Co<sub>6</sub>Ir<sub>3</sub>Pd in Pm, monoclinic
functional: RPBE
remark: doubtful: it includes the strain energy of another functional's geometry
formation energy referenced to the R-3m phases of Ir<sub>2</sub>Co<sub>3</sub> and Pd<sub>2</sub>Co<sub>3</sub>: 16.64 meV per atom

Y<sub>4</sub>P<sub>2</sub>SeS<sub>2</sub> in P-42m, tetragonal
functional: DFT (PBE)
frequency of the highest optical mode at Γ in the computed cell: 350.2 1/cm
formation energy referenced to the P-43m phases of Y<sub>4</sub>P<sub>2</sub>Se<sub>3</sub> and Y<sub>4</sub>P<sub>2</sub>S<sub>3</sub>: -2.580 meV per atom

GaIn<sub>2</sub>As<sub>3</sub> in Cm, monoclinic
functional: DFT (PBEsol)
remark: doubtful: it relaxed to a cell whose proportions differ from the given one's by over 8%
average volume per atom: 26 Å3/atom

BeCl2 in P-3m1, sheet, 4 layers
functional: PBEsol+D3(BJ)
computed lowest direct bandgap: 6.152 eV

gamma-copper iodide in F-43m, cubic, tellurium-on-iodine substitution, 1/16 substitution
functional: MACE-MPA-0+D3(BJ) (machine-learned potential)
substitutional energy: 0.8 eV

AlSc<sub>2</sub>Y<sub>2</sub>N<sub>5</sub> in Cm, monoclinic
functional: DFT (PBE)
heat of formation: -1.6 eV/atom

WTa<sub>2</sub>Si<sub>6</sub> in C222, orthorhombic
functional: SevenNet-0 (machine-learned potential)
average volume per atom: 14 Å3/atom

Al<sub>3</sub>InC<sub>3</sub> in P-6m2, hexagonal, lead-on-indium substitution, 1/4 substitution
functional: DFT-LDA
substitutional energy: 0.6 eV

SnGeSi<sub>4</sub> in Imm2, orthorhombic, (010) surface, slab thickness 6.0 Å, H-passivated
functional: DFT (PBEsol)
E<sub>vac</sub> − E<sub>VBM</sub>: 4.2 eV

titanium dioxide-B, (100) surface, t<sub>film</sub> = 11.5 Å
functional: Buckingham (force field)
γ<sub>surf</sub>: 1.2 J/m2
expt.: TiO2 (rutile, P42/mnm): mean surface energy 2.2 J/m² (anhydrous surface)

zirconium titanate in P2<sub>1</sub>2<sub>1</sub>2, orthorhombic, (010) surface, t<sub>film</sub> = 7.7 Å
functional: DFT (PBE)
E<sub>vac</sub> − E<sub>VBM</sub>: 6.4 eV

Zn<sub>4</sub>MgS<sub>2</sub>O<sub>3</sub> in Cm, monoclinic
functional: r2SCAN meta-GGA
mean electronic dielectric constant ε<sub>∞</sub>: 4.699
isotropically averaged refractive index n(λ → ∞): 2.168